HSE06 on r2SCAN geometries run on interstitial Sr in organosilicate glass (SiCOH), CH3/Si = 1/3, EF − E_VBM = Eg/2 (remark: not checked against measurements; the glass is a bond-switching model) finished: thermodynamically stable charge state = 2 e
HSE06 hybrid DFT run on rutile tin dioxide, In at the Sn position (InSn), charge +1, spin 1, about C2v symmetry, nucleus: Sn with 6 O at 2.05 to 2.08 Å, 3.64 Å from the atom with the most spin, mean of 4 alike (remark: the isotropic part lacks core polarization) finished: isotropic component of the tin-119 hyperfine tensor = 8.57 MHz, axial component b of the tin-119 hyperfine tensor (A∥ = A_iso + 2b) = -0.52 MHz
GGA-PBEsol run on Sn segregated to the coincidence interface between Cu(001) and TiN(001), solute coverage 1 atom per 0.83 nm², 13:9 coincidence cell, 33.7° rotation, TiN strained 1.5% and 1.5% (remark: the same calculation in r2SCAN missed its lab check; an idealized interface, with no sites tried inside the TiN) finished: ΔW_sep per solute atom (Rice-Wang), solute on the Cu fracture surface, negative for embrittlement = -0.77 eV
PW6B95-D3(BJ)//ωB97X-D3(BJ) run on the gas-phase protolysis Rh(CH2CHCH2)3 + PH3 → Rh(CH2CHCH2)2(PH2) + CH3CHCH2 (remark: the same calculation in ωB97M-V missed its lab check on activation energies) finished: activation enthalpy at 298 K relative to the separated reactants on the singlet surface = 37.6 kJ/mol
r2SCAN meta-GGA run on amorphous In-Ga-Zn oxide (In:Ga:Zn = 2:3:1), O atom (bonded to 1 In, 2 Ga and 1 Zn; 2.79 Å from the defect) at interstitial H (charge -1; as H on metal; nearest metals Ga at 1.7 Å, In at 1.9 Å, Ga at 2.8 Å, Ga at 3.0 Å and Ga at 3.0 Å) (remark: not checked against measurements; a learned potential made the glass; usually not the lowest form at this charge; without the cell's charged background, about 0.2 eV higher per unit of positive charge; with the core hole its sign may differ) finished: initial-state ΔBE(O 1s) vs. the O mean in the defect-free film = 0.31 eV, O 1s binding energy shift without final-state effects, relative to the same atom in the absence of the defect = 0.21 eV
r2SCAN meta-GGA run on a-In–Ga–Zn–O with cation ratio In:Ga:Zn = 2:1:3, O atom (bonded to 2 Ga and 1 Zn; 3.57 Å from the defect) at interstitial H (charge -1; as a hydroxyl; nearest metals Zn at 2.4 Å, Ga at 2.5 Å, Ga at 2.5 Å, Ga at 2.6 Å and Zn at 3.3 Å) (remark: such values missed their lab check; a learned potential made the glass; metals trap two of the electrons, and in HSE06 such forms are almost never as stable as charge +1; includes a lasting rearrangement of the glass) finished: nuclear quadrupole coupling constant C_Q of ¹⁷O = 4.40 MHz, electric-field-gradient (EFG) asymmetry η = 0.58
harmonic transition-state theory on r2SCAN+rVV10//rev-vdW-DF2 run on reaction Ti(N(CH3)2)4* → Ti(CH3NCH2)(N(CH3)2)3* + H* on Si-terminated C54-TiSi2(111) precovered with 13.2 H per nm², supercell area of 1.82 nm² (remark: the same calculation in rev-vdW-DF2 missed its lab check on clean surfaces' barriers; the layer has a lower arrangement that the search missed; the surface itself rearranges; counts from the reactant's rearranged layer; the search may have missed a lower arrangement of the layer; may include a further rebuilding of the surface; any barrier to entering the layer is left out; may be too fast, as any rise to the separated fragments isn't counted) finished: log10 of the reactive sticking coefficient at 300 °C, neglecting site blocking by the layer = -5.4
G0W0@ωB97X-D3(BJ)//ωB97X-D3(BJ) run on gaseous CaS, name: calcium monosulfide finished: ionization energy of occupied level 1, counted from the highest, degenerate levels grouped = 6.6 eV
PBE0-D4//rev-vdW-DF2 run on solid Mn(C6H5O)(CO)3 (C6H5O has SMILES [O-]C=C1C=CC=C1), P21/c molecular crystal with 4 formula units in the primitive unit cell (remark: the same calculation in rev-vdW-DF2 missed its lab check on differences between like compounds) finished: sublimation energy excluding zero-point and thermal contributions = 92.0 kJ/mol, molar enthalpy of sublimation at T = 298 K = 86.0 kJ/mol, D4 dispersion contribution to the static sublimation energy = 81.9 kJ/mol
PW6B95-D3(BJ)//ωB97X-D3(BJ) run on the reactant complex of the gas-phase ligand exchange MoH2(O)Cl2 + AlH3 → MoH3(O)Cl + AlH2Cl, singlet (remark: not checked against measurements) finished: relative enthalpy at 298 K (vs. separated reactants) = -115.3 kJ/mol
r2SCAN + Landauer transport run on Mn substituting for Al at the Σ3 (112)[1-10] symmetric tilt grain boundary in L12 Al3Sc, 0.61 solute atoms per nm² (remark: this method missed its lab check on pure metals' clean boundaries; what a magnetic solute adds depends strongly on the functional; may not be converged) finished: solute-induced increase in specific grain boundary resistance = 0.090 fΩ m², specific resistance (resistance × area) = 1.86 fΩ m², average probability of electron reflection = 51.1 %, Landauer–Büttiker conductance per unit area = 0.2745 ×10¹⁵ S/m²
r2SCAN meta-GGA run on W (tungsten) (space group Im-3m), ordered alloy with V substituting for 1 of 16 W atoms, neutral W15V supercell, space group Pm-3m, uniaxial tension along [100], transverse stresses relaxed finished: volumetric strain at a tensile strain of 15% = 5.2 %, volumetric strain at a tensile strain of 17.5% = 5.6 %, volumetric strain at a tensile strain of 18.8% = 5.8 %, volumetric strain at a tensile strain of 20% = 5.8 %
DD-RSH-CAM run on Aurivillius-phase strontium bismuth tantalate (space group Cmc21), interstitial Pd (Pd_i) (remark: a lower state may be missing; less sure for a partly filled d or f shell; this method missed its lab check) finished: charge-state transition level (2+/4+) referenced to the VBM = 1.40 eV, charge-state transition level (2+/4+) under the CBM = 3.04 eV, charge-state transition level (+/2+) referenced to the VBM = 2.64 eV, charge-state transition level (+/2+) under the CBM = 1.79 eV, charge-state transition level (0/+) referenced to the VBM = 3.29 eV, charge-state transition level (0/+) under the CBM = 1.14 eV
rev-vdW-DF2 run on (CH3)2NNH2 on Cl-precovered Ru(0001) (5.9 Cl/nm²), supercell area of 1.02 nm² (remark: this method missed its lab check on clean surfaces) finished: adsorption energy E_ads (negative = bound) = -1.41 eV, change in adsorbate binding energy from the clean surface (positive = weakened, negative = strengthened) = 0.39 eV
DFT-LDA run on SnSSe/PtSe2 van der Waals bilayer in AbC AbC stacking, upper SnSSe layer with S facing PtSe2, Se facing vacuum and Sn in between, anion positions in capital letters, lowest plane first, strained to remove the lattice mismatch (remark: not checked against measurements; rough, as the gap is nearly or fully closed) finished: spacing of the atomic planes bounding the van der Waals gap = 2.431 Å, Δφ (electrostatic potential in vacuum, above minus below) = 259.5 mV, ω_shear (rigid layers) = 29.1 1/cm, LB mode frequency (rigid-layer approximation) = 30.4 1/cm
r2SCAN meta-GGA run on NiSi (nickel monosilicide) (space group Pnma), pair of substitutional Ge on the Si site and off-centre substitutional C on the Ni site, structure type: MnP, supercell size: 96 sites (remark: not checked against measurements; may include binding to the vacancy beside C; only an order of magnitude, with no vibrational entropy) finished: log₁₀ Keq for the pairing reaction X + Y ⇌ XY at 100 °C (dilute limit, concentrations normalized per host atom) = 2.5, log₁₀ Keq for the pairing reaction X + Y ⇌ XY at 400 °C (dilute limit, concentrations normalized per host atom) = 1.7
HSE06-D3(BJ)//r2SCAN+rVV10 run on hydroxylated anatase TiO2(001), with 4.7 terminal OH per nm², reaction O-H* + TiI4 → O-TiI3* + HI (first ligand exchange), 1.28 nm² cell (remark: r2SCAN+rVV10 missed its lab check on barriers; a lower path may exist; the saddle may be that of another motion) finished: energy barrier measured from an intermediate = 1.26 eV, apparent activation energy (TS relative to the separated reactants) = -0.73 eV, reverse activation energy from an intermediate = 1.46 eV, ΔE‡_overall, largest rise from any state to a subsequent one, desorption step included = 1.71 eV
RPBE on rescaled r2SCAN geometries run on MoN (space group Pnma), Ar trapped at a vacancy of Mo (remark: not checked against measurements; the small cell strains the interstitial, raising its energy) finished: base-10 logarithm of the number of vacancies per host atom needed to bind half of the argon atoms at 100 °C = -69.2, base-10 logarithm of the number of vacancies per host atom needed to bind half of the argon atoms at 400 °C = -38.3, base-10 logarithm of the number of vacancies per host atom needed to bind half of the argon atoms at 800 °C = -24.0
optB88-vdW//rev-vdW-DF2 run on reaction Hf(HN(CH3)2)(NH2)(Cp)* → Hf(NH2)(Cp)* + HN(CH3)2* on Hf/N-terminated HfN(100) (remark: the same calculation in rev-vdW-DF2 missed its lab check) finished: forward activation barrier from the adsorbed reactant = 0.08 eV
r2SCAN+rVV10 run on saturated AlN(10-10) with one Al–NH2 bond per topmost Al and one N–H bond per topmost N, band of the rock of CH3 bonded to N (mixed with the rock of CH3 bonded to C; the higher in wavenumber of 2 such; 3 modes per cell) at the reacting site after the step N-H* + Hf(NEtMe)4 → N-Hf(NEtMe)3* + HNEtMe, 0.9 nm² surface cell (remark: noisy force constants; the product may have lower forms) finished: ω_harm (intensity-weighted mean) = 1233 1/cm
rev-vdW-DF2 run on clean ZrN(100), ordered monolayer of the phosphonic acid C12H27O3P (R-PO(OH)2 → RPO3H* + ½ H2, R = dodecyl), grafting density 3.82 molecules/nm², 2 per simulation cell finished: number of gauche torsions along the tails, Ng = 0 per cell, avg. no. of bonds to substrate = 2 per molecule, average O(molecule)–Zr(surface) bond distance = 2.21 Å
r2SCAN ΔSCF run on Ga-Zn-O in the amorphous phase (Ga:Zn at. ratio 5:1), Ga atom (with a share of the trapped electrons; neighbours O at 1.84, 1.91 and 1.94 Å; nearest metal Ga at 2.40 Å; 3.2 Å from the defect) at interstitial H (charge -1; as a hydroxyl; nearest metals Ga at 2.5 Å, Ga at 2.8 Å, Ga at 2.8 Å, Ga at 2.8 Å and Zn at 3.2 Å) (remark: not checked against measurements; a learned potential made the glass; metals trap two of the electrons; without the cell's charged background, about 0.2 eV higher per unit of positive charge) finished: Ga 2p binding energy relative to the average for gallium in the defect-free film = -0.41 eV
HSE06 hybrid DFT run on InGaZnO4 (IGZO) (space group P2/m), pair made of interstitial F and Al at the Ga position (F_i–Al_Ga), ordered cation arrangement, net magnetization 2 μB (q = +1), 1 μB (q = 0) (remark: the same atoms are lower as another defect; such energies were too low in their lab check) finished: classical (Franck-Condon) emission energy for radiative electron capture at charge +1 = 1.18 eV, optical ionization energy (vertical) for hole detrapping from charge +1 = 1.84 eV
PBEsol ΔSCF on r2SCAN+rVV10 geometries run on silicon (100) surface (2×1) whose dimers each carry one hydrogen atom and one OH group, with all the groups on the same side of the row, F atom (bonded to Si; one of 2 alike) of intact adsorbed SiF2, coverage 0.85 × 10¹⁴ cm⁻² (remark: its lab check passed, but had no case like this; the surface is metastable, as it has a lower form; at best metastable, as a reacted form is lower) finished: F 1s binding energy (referenced to the vacuum level of the adsorbate-free surface, calibrated to one measured line) = 689.77 eV
LAK on r2SCAN geometries run on diamond (Fd-3m) with Ga_C defects at a concentration of 1.4×10²¹ cm⁻³ (site fraction 0.781%), periodically doped with neutral impurities, r2SCAN cell parameters from before doping, excluding SOC (remark: not checked against measurements; its carriers are neither clearly free nor bound) finished: magnetic moment per impurity atom = 0.78 μ_B, magnetisation projected onto the Ga atom = 0.13 μ_B, magnetic moment on the atoms neighboring Ga = 0.23 μ_B
r2SCAN+rVV10 run on hydroxylated α-cristobalite SiO2(101) (single silanols, 4.9 OH/nm²), band of the O-H stretch of weakly hydrogen-bonded OH bonded to Si (4 modes per cell) at the reacting site before the step O-MoOCl3* + H2O → O-MoOCl2(OH)* + HCl (earlier: MoOCl4 binds at O-H and loses Cl as HCl), 1.6 nm² surface cell (remark: such values missed their lab check in r2SCAN+rVV10) finished: minimum harmonic wavenumber among the band's modes = 3729 1/cm, harmonic frequency ω of the band's highest-frequency mode = 3792 1/cm, harmonic IR band position for out-of-plane polarization = 3777 1/cm, harmonic IR band position for light polarized parallel to the surface = 3746 1/cm
PBEsol on HSE06 geometries run on HfO2 (hafnium oxide) (space group Pca21), pair made of Sc at the Hf position and N at the O position (ScHf–NO), charge +3, spin 1/2, on the O site with 3 Hf at a mean 2.10 Å, about C1 symmetry, nucleus: O with 1 N at 1.34 Å, 1 Sc at 2.14 Å and 2 Hf at 2.36 to 2.81 Å, 1.34 Å from the atom with the most spin (remark: the electron may be partly the host's own) finished: a_iso(¹⁷O) = -8.61 MHz, anisotropic ¹⁷O hyperfine coupling constant b (A∥ = a + 2b) = -33.4 MHz, ¹⁷O quadrupole coupling constant = -11.2 MHz, site spin magnetisation (Voronoi-cell integration) = 0.194 electrons
HSE06 on r2SCAN geometries run on a-In–Ga–Zn–O with cation ratio In:Ga:Zn = 3:2:1, Zn atom (bonded to 5 O at 2.00 to 2.28 Å), melt-quench model no. 5, without defects (remark: such values missed their lab check; a learned potential made the glass) finished: electric quadrupole interaction constant C_Q(⁶⁷Zn) = 22.2 MHz
r2SCAN on HSE06 geometries run on monoclinic gallium oxide, pair made of Ti at the Ga position and Ge at the Ga position (TiGa–GeGa), charge +1, spin 1/2, on the Ga site with 4 O at a mean 1.84 Å and the Ga site with 6 O at a mean 2.00 Å, about C1 symmetry, nucleus: Ti with 6 O at 1.96 to 2.13 Å, part of the defect and with the most spin (remark: transition-metal guests' couplings missed their lab check; the orbital term is left out, and may be large; in a test radical the isotropic part was over 25% off the all-electron value) finished: dipolar hyperfine constant T for ⁴⁷Ti (A∥ = a_iso + 2T) = 16.2 MHz
GGA-PBEsol run on one adsorbed Ge atom on an Zr(0001) substrate (remark: not checked against measurements) finished: adatom adsorption energy E_ads (gas-phase atom as zero, negative if bound) = -4.998 eV
r2SCAN with half a core hole run on Ga-Zn-O in the amorphous phase (Ga:Zn at. ratio 1:2), O atom (of a hydroxyl; neighbours Ga at 1.92 Å (which has 4 O), Zn at 2.08 Å (4 O), Zn at 2.22 Å (5 O); H at 0.970 Å; 0.97 Å from the defect) at interstitial H (charge +1; as a hydroxyl; nearest metals Ga at 2.4 Å, Zn at 2.5 Å, Zn at 2.6 Å, Ga at 2.8 Å and Zn at 3.1 Å), 1 eV line broadening, absolute energy scale set by the measured peak of ZnO (remark: not checked against measurements; a learned potential made the glass) finished: cross-section at the top of the only O K-edge NEXAFS peak = 1.44 Mb
PBEsol on HSE06 geometries run on bixbyite In2O3 (space group Ia-3), Ga on In's site next to Mo on In's site, charge +1, spin 1, on the In site with 6 O at a mean 2.18 Å and the In site with 6 O at a mean 2.19 Å, about C1 symmetry, nucleus: In with 6 O at 2.11 to 2.28 Å, 3.38 Å from the atom with the most spin (remark: not a gapped ground state in this method) finished: e²Qq/h of ¹¹⁵In = -86.8 MHz, site spin magnetisation (Voronoi-cell integration) = 0.005 electrons